Calculated properties

compound  space group  case  method  remark  lowest eigenvalue of the saddle-point elastic dipole tensor relative to the orientation-averaged ground state (positive for lattice expansion) [eV]  middle eigenvalue of ΔP = P_saddle − ⟨P_ground state⟩, with ⟨ ⟩ the average over orientations (positive for lattice expansion) [eV]  max. principal value of the migration dipole tensor, transition state minus orientational average of the ground state (> 0 for expansion) [eV]
rutile GeO2  P42/mnm  S migration by the vacancy mechanism, path: the lowest for long-range travel within one plane, on O's site, paired with a vacancy of O, charge +2  DFT-r2SCAN  a rival form or path lies close; not checked against measurements  -1.5  6.6  8.4